G0W0@ωB97X-D3(BJ)//ωB97X-D3(BJ) predicts that gaseous C5Me5 (name: pentamethylcyclopentadienyl radical) (remark: not checked against measurements) has an ionization energy of occupied level 1, counted from the highest, degenerate levels grouped of 7.3 eV, an ionization energy of occupied level 2, counted from the highest, degenerate levels grouped of 10.6 eV, an ionization energy of occupied level 3, counted from the highest, degenerate levels grouped of 11.4 eV, an ionization energy of occupied level 4, counted from the highest, degenerate levels grouped of 11.5 eV, an ionization energy of occupied level 5, counted from the highest, degenerate levels grouped of 12.1 eV and an ionization energy of occupied level 6, counted from the highest, degenerate levels grouped of 12.6 eV.